compound  symmetry  functional  computed band gap [eV]
Lu3O4F  C2/m, #12  HSE  5.76
rock-salt lutetium monosulfide  -  r²SCAN  0.00